{"compound": "BaCu₂O₂", "space_group": "I4₁/amd", "system": "(110) plane strained biaxially by +3%, remaining dimensions unchanged", "method": "DFT (PBEsol)", "remark": "doubtful: two programs disagree under PBEsol", "strain energy per atom [meV per atom]": 13.67}
{"compound": "ordered Ta₀.₅Nb₀.₅Mo", "space_group": "Pmmm", "system": "-2% (010) biaxial strain", "method": "MACE-MPA-0 (machine-learned potential)", "strain energy per atom [meV per atom]": 14.49, "mean in-plane normal stress in the tension-positive convention [GPa]": -7.189}
{"compound": "ordered PbSe₀.₅S₀.₅", "space_group": "P4/mmm", "system": "(001) plane strained biaxially by +1.5%, remaining dimensions unchanged", "method": "r2SCAN meta-GGA", "strain energy per atom [meV per atom]": 5.377, "mean in-plane normal stress in the tension-positive convention [GPa]": 2.008}
{"compound": "YNiIn", "space_group": "P-62m", "system": "+1% biaxial strain in the (10-10) plane", "method": "DFT (PBEsol)", "remark": "doubtful", "strain energy per atom [meV per atom]": 1.433}
{"compound": "BaSr3Pt4Te4", "space_group": "C2/m", "system": "-0.5% uniaxial strain along [010]", "method": "r2SCAN+D3(BJ)-ATM", "strain energy per atom [meV per atom]": 0.165, "tension-positive uniaxial stress [GPa]": -0.418}
{"compound": "Hg₃Zn₃Se₄Te₂", "space_group": "Cm", "system": "(100) plane strained biaxially by +1.6%, remaining dimensions unchanged", "method": "SG4", "strain energy per atom [meV per atom]": 4.549, "mean in-plane normal stress in the tension-positive convention [GPa]": 1.688}
{"compound": "Ti₇Bi", "space_group": "I4/mmm", "system": "(110) plane strained biaxially by +3%, remaining dimensions unchanged", "method": "DFT (PBEsol)", "strain energy per atom [meV per atom]": 25.01, "mean in-plane normal stress in the tension-positive convention [GPa]": 7.222}
{"compound": "Mo2VReS8", "space_group": "Imm2", "system": "-1.2% biaxial strain in the (010) plane", "method": "PET-OMat-S+D3(BJ) (machine-learned potential)", "strain energy per atom [meV per atom]": 3.871, "mean in-plane normal stress in the tension-positive convention [GPa]": -3.096}
{"compound": "tetradymite-type Bi2Te2Se", "space_group": "R-3m", "system": "-1.5% uniaxial strain along [1-100]", "method": "MACE-MPA-0+D3(BJ) (machine-learned potential)", "strain energy per atom [meV per atom]": 0.946, "tension-positive uniaxial stress [GPa]": -0.634}
{"compound": "Nb₃TeI₇", "space_group": "P3m1", "system": "+0.8% uniaxial deformation along [112̄0]", "method": "rev-vdW-DF2", "strain energy per atom [meV per atom]": 0.430, "tension-positive uniaxial stress [GPa]": 0.601}
{"compound": "CsTmS₂", "space_group": "R3̄m", "system": "+1% (0001) biaxial strain", "method": "SevenNet-l3i5 (machine-learned potential)", "strain energy per atom [meV per atom]": 1.511, "mean in-plane normal stress in the tension-positive convention [GPa]": 0.835}
{"compound": "eta2-AlCu", "space_group": "C2/m", "system": "+0.75% (001) biaxial strain", "method": "PET-OMat-S (machine-learned potential)", "strain energy per atom [meV per atom]": 1.026, "mean in-plane normal stress in the tension-positive convention [GPa]": 1.546}
{"compound": "zinc-blende gallium nitride", "space_group": "F4̄3m", "system": "+1.6% uniaxial deformation along [110]", "method": "Stillinger-Weber (force field)", "strain energy per atom [meV per atom]": 2.552, "tension-positive uniaxial stress [GPa]": 4.462}
{"compound": "MnFe₂Pt₂Ni₅", "space_group": "P4/mmm", "system": "+0.5% uniaxial deformation along [100]", "method": "CHGNet 0.3.0 (machine-learned potential)", "strain energy per atom [meV per atom]": 0.082, "tension-positive uniaxial stress [GPa]": 0.444}
{"compound": "Ba₃NiO₄", "space_group": "R3̄c", "system": "+2% uniaxial deformation along [0001]", "method": "rigid-ion Morse (force field)", "strain energy per atom [meV per atom]": 1.841, "tension-positive uniaxial stress [GPa]": 1.516}
{"compound": "MgZnSSe", "space_group": "R3m", "system": "+2% (101̄0) biaxial strain", "method": "DFT (PBEsol)", "strain energy per atom [meV per atom]": 5.085, "mean in-plane normal stress in the tension-positive convention [GPa]": 1.867}
{"compound": "ZrNi2Ge", "space_group": "P63/mmc", "system": "+1.6% biaxial strain in the (0001) plane", "method": "SevenNet-0 (machine-learned potential)", "strain energy per atom [meV per atom]": 5.344, "mean in-plane normal stress in the tension-positive convention [GPa]": 3.612}
{"compound": "Sb₂InSn", "space_group": "P4/mmm", "system": "-3% (001) biaxial strain", "method": "PBEsol+D3(BJ)-ATM+SOC", "remark": "doubtful", "strain energy per atom [meV per atom]": 30.68}
{"compound": "PtNi7", "space_group": "P-6m2", "system": "+1% uniaxial strain along [11-20]", "method": "MEAM (force field)", "strain energy per atom [meV per atom]": 0.725, "tension-positive uniaxial stress [GPa]": 1.953}
{"compound": "TaPd", "space_group": "P4/nmm", "system": "uniaxial strain ∥ [100]: +2%, transverse dimensions constant", "method": "EAM (force field)", "strain energy per atom [meV per atom]": 4.166, "tension-positive uniaxial stress [GPa]": 3.837}
{"compound": "Pd2TeSeS2", "space_group": "P1", "system": "-1% biaxial strain in the (001) plane", "method": "DFT (PBEsol)", "strain energy per atom [meV per atom]": 2.054, "mean in-plane normal stress in the tension-positive convention [GPa]": -1.594}
{"compound": "HfRuRhIn", "space_group": "P4̄3m", "system": "+1.5% (111) biaxial strain", "method": "DFT (PBEsol)", "strain energy per atom [meV per atom]": 8.345, "mean in-plane normal stress in the tension-positive convention [GPa]": 5.541}
{"compound": "MgLaNi2Ga2", "space_group": "P-3m1", "system": "+2.4% biaxial strain in the (0001) plane", "method": "DFT (PBEsol)", "remark": "doubtful", "strain energy per atom [meV per atom]": 11.67}
{"compound": "Ti2WMoCo8", "space_group": "P3m1", "system": "+3.6% shear strain between [0001] and [1-100]", "method": "EAM (force field)", "strain energy per atom [meV per atom]": 2.641, "τ [GPa]": 1.804}